Computed values

At the r2SCAN on HSE06 geometries level, a pair made of In at the Ga position and Mn at the Ga position in GaN (charge -1, spin 5/2, about Cs symmetry, nucleus: Ga with 4 N at 1.90 to 1.97 Å, 3.17 Å from the atom with the most spin) shows an e²qQ/h for ⁶⁹Ga of -12.8 MHz and a spin density integrated over the atom's Voronoi cell of 0.008 electrons.
According to r2SCAN on r2SCAN+rVV10 geometries, an unsupported (100) nanosheet comprising 6 cationic layers of orthorhombic Pca21-HfO2 (polar axis ∥ c, 1 (3 O → 2 N)/25 Å² per face) (remark: not checked against measurements; the bare film is only metastable) has a formation energy from the clean slab per 2 N substituted for 3 O (NH3 consumed, H2O released, negative if exothermic) of 5.402 eV.
At the level of a mean-field microkinetic model on r2SCAN+rVV10//rev-vdW-DF2 (worse than guessing on published processes), the MoHCp(CO)3/H2O thermal ALD process for Mo on Mo(110) (doses: 10 Pa for 2 s then 100 Pa for 10 s, with 5 s purges) (remark: this model missed its lab check; the model has no sink for the precursor's carbon, so any that stays limits growth; saturation is unsure, as dense layers rebuild the surface; self-limited growth, with solid MoC favoured) shows a net number of Mo atoms deposited per unit area per cycle at 400 °C of 0.99 atoms/nm².
At the r2SCAN level, Ni at the Ru(0001)/TiN(111) coincidence interface with N-terminated TiN (1 solute per 1.01 nm², 16:13 surface unit cell match, twist angle 13.9°, TiN strain 0.3% and 0.3%) (remark: not checked against measurements; an idealized interface, with no sites tried inside the TiN) shows a fracture-surface segregation energy of a solute in Ru, from a bulk substitutional site to the Ru fracture surface, negative if bound of -0.41 eV.
At the HISS level, near-interface N vacancy in Si3N4/GaN(1-100) (interface 2, depth 3.5 Å into a-Si3N4, 3 silicon neighbors) (remark: one site in one model; the defect moves or rebonds away from this site; the same calculation in HSE06 missed its lab check) shows an ε(+1/-1) − E_VBM, GaN of 3.65 eV.
At the r2SCAN on HSE06 geometries level, a pair made of C at the B position and O at the N position in zinc-blende BN (charge +1, spin 1/2, about C3v symmetry, nucleus: C with 3 N at 1.44 Å, part of the defect and with the most spin) (remark: in a test radical the isotropic part was over 25% off the all-electron value) shows a ¹³C Fermi contact term a of 257 MHz and an anisotropic ¹³C HFC A_aniso (A∥ = A_iso + 2A_aniso) of 90.3 MHz.
According to PBEsol, the step along [1-10] on the (110) surface of MoSi2 (C11b structure, unreconstructed single-layer step on the vicinal (3 3 -2) surface, 11.7 Å terraces, third-lowest-energy edge termination (PBEsol, midway chemical potentials), least-coordinated atom Mo with 5 neighbours, 1 Si atom per period short of bulk plus terraces) (remark: the same calculation in r2SCAN+rVV10 missed its lab check) has a step formation energy per period at chemical potentials midway between the elemental limits of 1531 meV, a ledge energy per unit length at the centre of the chemical potential window set by the pure elements of 339.3 meV/Å, a formation energy per step period at the chemical potential of elemental molybdenum of 1079 meV and a formation energy per step period at the chemical potential of elemental silicon of 1984 meV.
At the HSE06 level, a pair made of Ga at the Al position and Cu in an interstitial position in sapphire (Al2O3) (charge +3, spin 1, about C1 symmetry, nucleus: O with 1 Cu at 1.92 Å and 4 Al at 1.92 to 2.12 Å, 1.92 Å from the atom with the most spin) shows a ¹⁷O HFC principal value Aii (lowest in magnitude) of -3.66 MHz, an intermediate-magnitude principal value of the ¹⁷O hyperfine tensor of -3.74 MHz, a ¹⁷O A-tensor eigenvalue of largest magnitude of -48.6 MHz and a core-polarisation term of the isotropic ¹⁷O HFCC of 11.8 MHz.
According to transition-state theory on r2SCAN+rVV10, the reaction Si-O + HCl → Si-Cl + H-O of one molecule with one Si-O bond in boron-doped amorphous silica (4 B per 15 Si, Si30B8O72 supercell) (for one representative 1.62 Å Si–O bond, attacked Si coordinated by 4 O, leaving O by 2 Si, Si–O–Si angle 130°) (remark: not checked against measurements; the glass is a bond-switching model; the highest of 2 saddles; rough, as the saddle's unstable mode wasn't resolved; no tunnelling or back reaction) has a log10(A/s⁻¹) at 900 °C (ZPE term included in A) of 11.6.
At the rev-vdW-DF2 level, CH3CH2OH(ad) on a Rh(111) slab preloaded with 1.9 acac ligands per nm² (1.57 nm² cell, acac: acetylacetonate) shows a d_min(O–Rh), adsorbate O to surface Rh of 2.19 Å, a maximum C–H bond distance in the adsorbate of 1.11 Å, an adsorbate C–C bond length of 1.51 Å, a C–O bond length in the adsorbate of 1.45 Å and an O–H bond length in the adsorbate of 1.00 Å.
According to r2SCAN + transition-state theory with a kT/h prefactor, an O-vacancy defect near the SiO2/Si(001) interface, structure 3 (2.0 Å into the amorphous SiO2 from interface 1, total charge +1, reaction: among the atoms of Si-H-Si, a step that breaks Si-H and forms Si-Si and O-H) (remark: one path at one site in one model; a more direct path may be much lower; not checked against measurements) has an order of magnitude, log10(k/s⁻¹), of the forward rate with zero-point vibrational energy correction at 125 °C of -20.5 and an order of magnitude, log10(k/s⁻¹), of the forward rate with zero-point vibrational energy correction at 400 °C of -6.6.
At the r2SCAN level, an N dangling bond backed by three Ga, with the N replaced by S, near the SiO2/polar Al0.25Ga0.75N interfaces (1.1 Å deep in Al0.25Ga0.75N, interface 2, N-face (000-1) Al0.25Ga0.75N/SiO2) (remark: one site in one model; the defect moves or rebonds away from this site; the same calculation in HSE06 missed its lab check) shows an ε(+2/0) − E_VBM, Al0.25Ga0.75N of 0.60 eV.
At the r2SCAN level, an O atom (bonded to 3 Ga at 1.93 to 1.99 Å) in amorphous ternary oxide containing indium and gallium in a mole ratio of 1 to 5 (no defects, quench #8) (remark: such values missed their lab check; a learned potential made the glass) shows a ¹⁷O NMR quadrupolar coupling parameter C_Q of 4.21 MHz and a quadrupolar asymmetry parameter ηQ of 0.35.
At the TASK on r2SCAN geometries level, bulk ZnO (P63mc) in which manganese occupies 6.25% of the zinc positions (impurity density 2.6×10²¹ cm⁻³) (neutral dopants on a regular lattice, r2SCAN cell of the dopant-free crystal, SOC off) (remark: not checked against measurements) shows a ratio of doped to pristine conduction band velocity where EF would lie with one electron per dopant, corrected for the array's zone folding of 1, a Bloch spectral weight of the unfolded CB where EF would lie if each dopant donated one electron of 98 %, a Mn character of the CB (at EF for 1 e⁻ per dopant) of 1.8 % and a site-projected conduction-band weight (replaced atom, before doping, at the level reached with one electron per dopant) of 2.7 %.
At the RPBE-D3//r2SCAN+rVV10 level, CF adsorbate on a clean TiO2(101) substrate (anatase phase) (coverage 0.86 per nm², reacted: split into CO (with O from the surface, on Ti) and F (on Ti), 1 C-F bond opened) (remark: not checked against measurements; electrons probably enter the slab's conduction band, so it's sensitive to the cell and method; other products may be lower) shows a reactive adsorption energy from the gas (negative if exothermic) of -4.25 eV.
At the r2SCAN with half a core hole level, an O atom (neighbours Ga at 1.84 Å (which has 4 O), Ga at 1.95 Å (5 O), Ga at 2.06 Å (5 O); 3.13 Å from the defect) at an O vacancy (charge 0; the missing O was bonded to 1 In, 1 Ga and 1 Zn; nearest metals Ga at 1.5 Å, In at 1.6 Å, Zn at 2.2 Å, Ga at 3.3 Å and Ga at 3.6 Å) in a-InGaZnO (In:Ga:Zn = 1:4:1) (remark: such values missed their lab check; a learned potential made the glass) shows an O K-edge absorption onset shift relative to the same atom without the defect of 0.03 eV and a shift of the intensity-weighted mean energy of the O K-edge absorption vs. the same atom with the defect absent of 0.15 eV.
At the r2SCAN level, a pair made of N at the O position and an O vacancy defect in rutile O2Sn (charge +1, Cs but nearly C2v symmetry, local vibrational mode: the only one) (remark: its lab check passed, but had no case like this) shows a change in harmonic vibrational frequency on ¹⁵N labelling of the ¹⁴N atom of the defect of -24.8 1/cm.
According to HSE06, a pair made of Ca at the Ga position and Mg at the Ga position in β-Ga2O3 in C2/m (energetically preferred configuration in each charge state) (remark: the pair may not be bound; not checked against measurements) has a lowest principal value of the force dipole tensor at defect charge q = -2, Fermi level at the top of the valence band (positive when it dilates the crystal) of 16.4 eV, a middle eigenvalue of the elastic dipole tensor, charge state -2, EF at the valence band maximum (positive for lattice expansion) of 18.3 eV and a P1 in the -2 charge state for EF = Ev (elastic dipole principal values ordered P1 ≥ P2 ≥ P3, positive for dilatation of the crystal) of 21.8 eV.
According to r2SCAN, an O atom (bonded to 2 In and 2 Zn at 1.96 to 2.20 Å) in amorphous ternary oxide containing indium and zinc in a mole ratio of 1 to 5 (no defects, quench #4) (remark: such values missed their lab check; a learned potential made the glass; the sign means little, as η is near 1) has a ¹⁷O NMR quadrupolar coupling parameter C_Q of -2.67 MHz and a quadrupolar asymmetry parameter ηQ of 0.98.
According to rev-vdW-DF2, SiH3SiH2 adsorbed on Si-terminated TaSi2(10-12) precovered with 7.9 CH3 per nm² (1.53 nm² cell) (remark: the surface itself rearranges; the layer rearranges into a higher form than its reference, and a lower one may exist; an adsorbed state may be short-lived; the layer has a lower arrangement that the search missed) has a d_min(Si–Ta), adsorbate Si to surface Ta of 2.54 Å, a shortest Si_ads–Si_surf distance of 2.83 Å, a d_min(H–Ta), adsorbate H to surface Ta of 1.91 Å, a maximum Si–H bond distance in the adsorbate of 1.70 Å and an adsorbate Si–Si bond length of 2.38 Å.
At the one-shot HSE06 on r2SCAN+rVV10 orbitals and geometries level, a free-standing (001) slab of monoclinic (P21/c) ZrO2 with 6 cation layers (2×1 cell, bare, 2 Ga on Zr sites and 1 O vacancy per 54 Å² cell, dopants in the outermost cation layer) (remark: not checked against measurements) shows a solution energy per Ga from beta-Ga2O3, precipitating monoclinic ZrO2 of 0.013 eV per Ga.
According to PBEsol on HSE06 geometries, a pair made of Zn at the Ga position and Zn at the Ga position in GaP (charge -1, spin 1/2, about C2v symmetry, nucleus: P with 3 Ga at 2.34 to 2.36 Å and 1 Zn at 2.39 Å, 3.82 Å from the atom with the most spin, mean of 2 alike) (remark: probably depends on the cell's size; the isotropic part lacks core polarization; in a test radical the isotropic part was over 25% off the all-electron value) has a ³¹P Fermi contact hyperfine constant of 39.9 MHz and an axial hyperfine parameter b of phosphorus-31 (with A∥ = a + 2b) of 26.6 MHz.
According to r2SCAN, an O atom (bonded to 2 In and 1 Ga; 3.06 Å from the defect) at interstitial H (charge -1; as a hydroxyl; nearest metals Ga at 2.5 Å, Ga at 2.6 Å, In at 2.6 Å, Ga at 2.8 Å and In at 2.8 Å) in amorphous ternary oxide containing indium and gallium in a mole ratio of 1 to 2 (remark: not checked against measurements; a learned potential made the glass; metals trap two of the electrons, and in HSE06 such forms are almost never as stable as charge +1; includes a lasting rearrangement of the glass; without the cell's charged background, about 0.2 eV higher per unit of positive charge; with the core hole its sign may differ) has an initial-state O 1s core-level shift (CLS) from the mean O binding energy in the defect-free film of -0.11 eV and an initial-state O 1s core-level binding energy shift relative to the same atom in the defect-free structure of 0.02 eV.
According to transition-state theory on HSE06-D3(BJ)//r2SCAN+rVV10, the reaction Si2Cl6 → SiCl3* + SiCl3* (dissociative adsorption; SiCl3 = trichlorosilyl) on pristine amorphous InGaZnO4 (1.16 nm² surface cell) (remark: r2SCAN+rVV10 missed its lab check on barriers; a barrierless path may exist; one patch of a glass that a learned potential made) has a log10(k/s⁻¹) from the adsorbed state at 100 °C of 11.9.